Calculated properties

Q: What does optB88-vdW//rev-vdW-DF2 give for the reaction AlH3(N(CH3)3)* → AlH3* + N(CH3)3* on Ru(0001) precovered with 1.3 hfac per nm² (1.59 nm² cell, hfac: hexafluoroacetylacetonate) (remark: the same calculation in rev-vdW-DF2 missed its lab check on clean surfaces' barriers)?
A: The energy of the transition state relative to the gas-phase reactant is -2.66 eV.

Q: What does r2SCAN+rVV10//rev-vdW-DF2 give for NH3* dissociation to NH2* + H* on CH2CHCH2/Mo(321) with 2.7 CH2CHCH2 species/nm² (supercell area of 1.11 nm²) (remark: the same calculation in rev-vdW-DF2 missed its lab check on clean surfaces' barriers; any barrier to entering the layer is left out)?
A: The energy of the transition state relative to the gas-phase reactant is -0.32 eV.